First-principles data

The point defect Ir_Al in aluminum nitride (charge +1, spin 1/2, about C1 symmetry, nucleus: Ir with 4 N at 1.97 to 2.06 Å, part of the defect and with the most spin) was studied in PBEsol on HSE06 geometries (remark: transition-metal guests' couplings missed their lab check; much of the isotropic part may be the PAW potential's error; the PAW potential made test molecules' isotropic parts too large; the orbital term is left out, and may be large; the isotropic part lacks core polarization), where its Fermi contact hyperfine coupling of ¹⁹³Ir equals -29.1 MHz.

Within DD-PBE0 on HSE06 geometries, the point defect Ir_Al in corundum (aluminum oxide) (charge -2, spin 1, about C3 symmetry, nucleus: Ir with 6 O at 2.13 to 2.32 Å, part of the defect and with the most spin) (remark: transition-metal guests' couplings missed their lab check; this charge is never the stable one; much of the isotropic part may be the PAW potential's error; the PAW potential made test molecules' isotropic parts too large; the orbital term is left out, and may be large; the isotropic part lacks core polarization) is found to have a Fermi contact hyperfine coupling of ¹⁹³Ir of -159 MHz.

The point defect Ir_i in 4H-silicon carbide (4H polytype, charge +2, spin 1/2, about Cs symmetry, nucleus: Ir with 6 C at 2.17 to 2.36 Å and 5 Si at 2.18 to 2.63 Å, part of the defect and with the most spin) was studied in PBEsol on HSE06 geometries (remark: transition-metal guests' couplings missed their lab check; this charge is never the stable one; sensitive to the k-mesh; much of the isotropic part may be the PAW potential's error; the PAW potential made test molecules' isotropic parts too large; the orbital term is left out, and may be large; the isotropic part lacks core polarization), where its Fermi contact hyperfine coupling of ¹⁹³Ir equals -9.47 MHz.